We ran PET-OMat-S (machine-learned potential) on TiTa2N3 (space group #190) and found that its K0 is 272 GPa.

We ran PET-OMat-S (machine-learned potential) on AgCuPbGeS3Se (space group #1) and found that its K0 is 19 GPa.

When HfMo2O8 (space group P-3m1) is calculated with vdW-DF2 (remark: doubtful: the cell is unstable against strain in DFT), the K0 is 33 GPa.

We ran PBEsol on Lu4Se5S (space group Pm) and found that its K0 is 40 GPa.

When IrScMgSi (space group #216) is calculated with PET-OMat-S (machine-learned potential), the K0 is 134 GPa.

When Sn3Mg4GeAs8 (space group #1) is calculated with PET-OMAD-S (machine-learned potential), the K0 is 49 GPa.

When TlPt2Ti2Sb (space group #122) is calculated with PBEsol, the K0 is 146 GPa.

When HgZnZr2Sc8 (space group #139) is calculated with MACE-MPA-0 (machine-learned potential), the K0 is 52 GPa.

When Zn2Sc2AsSbO2 (space group #99) is calculated with PET-MAD-S 1.6 (machine-learned potential), the K0 is 78 GPa.

When SnSrBa (space group #216) is calculated with PBEsol, the K0 is 24 GPa.

When LiRb2OCl (space group #123) is calculated with PBEsol, the K0 is 28 GPa.

When GaZr6Ge (space group #187) is calculated with PET-OMat-S (machine-learned potential) (remark: doubtful: the cell is unstable against strain in DFT), the K0 is 104 GPa.

We ran PBEsol on Rh2LaAsP (space group #107) and found that its K0 is 113 GPa.

When Ti2TaCN2 (space group #8) is calculated with PBEsol, the K0 is 282 GPa.

When Sn2Al3AgCa3 (space group #189) is calculated with PET-OMAD-S (machine-learned potential), the K0 is 53 GPa.

When MgZr3N (space group Pmmm) is calculated with HISS, the K0 is 110 GPa.